With HSE, we obtain for chalcopyrite CdSiP2 a calculated least direct gap of 2.02 eV, a density of 3.96 g/cm³ and an energy above competing phases of -102 meV/atom. As measured, CdSiP2 (I-42d) has a smallest direct gap of 2.75 eV (chalcopyrite, 300 K, A, B, C transitions unresolved, electroreflectance) and a density of 4 g/cm³ (chalcopyrite). With r2SCAN+U, we obtain for MgMnHf2O6 (space group No. 146) a largest atomic moment of 4.22 μB, a magnetisation of 0.00 T and a lead of parallel spins over the best other order of -3 meV per magnetic atom. Calculations on DyPdSn (space group No. 62) with r²SCAN yield a formation energy of -1.0 eV per atom. With r²SCAN, we obtain for AlIr2O6 (space group No. 136) a magnetic moment of 0.0 μB per atom. Calculations on TbFeSi (space group No. 129) with r2SCAN+rVV10 (remark: 4f moments left out) yield a largest atomic moment of 2.34 μB, a magnetisation of 0.00 T, a size of the spin polarisation at Fermi level of 0.00 % and a lead of parallel spins over the best other order of -41 meV per magnetic atom. Measurements on it find a saturation moment per atom of 1.37 μB (PbFCl type). With r²SCAN, we obtain for Sc2Co (space group No. 140) a magnetic moment of 0.0 μB per atom. Calculations on SrZr5O11 (space group P21/c) with r²SCAN yield a volume of 15 Å³ per atom. With r²SCAN, we obtain for La4ZrN4 (space group No. 166) an elongation of the equilibrium shape of 1, a flatness of the equilibrium shape of 1.16, a share of the equilibrium shape on its main form of face of 49 %, a mean surface energy of the equilibrium shape of 0.695 J/m², a formation energy of a 5 nm particle of -1.302 eV per atom and a sphericity of the equilibrium shape of 0.87. With r²SCAN, we obtain for Sc2Ni3 (space group No. 64) a magnetic moment of 0.0 μB per atom. Calculations on YNi2Si2(105) surface (space group No. 139) (nonmagnetic calculation) with r²SCAN yield a surface energy of 1.8 J/m². Calculations on PrVO4(100) surface (space group No. 141) with the study of adsorption in HSE06 (starting from r2SCAN's structures) yield an adsorption energy of H by HSE06 of -0.19 eV. Calculations on BeIn2GeN4(210) surface (space group No. 31) with r2SCAN+rVV10 yield a surface energy of 1.6 J/m². Calculations on NaMgBO3(11-2) surface (space group No. 15) with r²SCAN yield a surface energy of 1.1 J/m². Calculations on YRh2Si2(001) surface (space group No. 139) with r²SCAN yield a work function of 2.8 eV. With r²SCAN, we obtain for InAsTe (space group No. 62) (elements: As and In) an energy of the cheapest swap of As and In of 1.37 eV. With r²SCAN, we obtain for the (110) surface of Ba3In2(AsO4)4 (space group P21/c) (remark: may be polar) a surface energy of 0.8 J/m². With the study of doping limits (r2SCAN, against HSE06's band edges), we obtain for Na4MgGe2Se6 (space group No. 5) a n-type doping limit below the conduction-band bottom of 1.30 eV, a p-type doping limit above the valence-band top of 0.48 eV and a higher doping limit of 1.30 eV. Calculations on Cu2ZnSiSe2S2 (space group No. 31) with r²SCAN yield a formation energy of -0.6 eV per atom. With r²SCAN, we obtain for Pr24Mg7Pt (space group P4/mmm) a volume of 32 Å³ per atom. Calculations on the (001) surface of VFe2B4 (space group Immm) with r²SCAN yield a surface energy of 2.4 J/m². Calculations on Cu2BeSiTe4 (space group No. 121) with HSE06 with spin-orbit coupling where it matters, at 300 K yield a density-of-states mass of the holes in HSE06 of 0.28 mₑ. With the study of doping limits (r2SCAN, against HSE06's band edges), we obtain for pyrochlore Nd2Sn2O7 a n-type doping limit below the conduction-band bottom of 0.03 eV and a p-type doping limit above the valence-band top of 1.01 eV. With r²SCAN, we obtain for τ-Nb2Ni21B6 (nonmagnetic calculation) a density of 8.68 g/cm³, a cohesive energy of 5.40 eV/atom and a states at Fermi level of 0.635 per eV per atom. With r2SCAN+rVV10, we obtain for Y30Sn6Te30S (space group No. 1) (nonmagnetic calculation) a density of 5.75 g/cm³, a cohesive energy of 4.97 eV/atom and a states at Fermi level of 0.207 per eV per atom.